At the r2SCAN+SOC level, Sc5BiSe4 [Immm] shows a cell volume per atom of 21.7 Å³ per atom.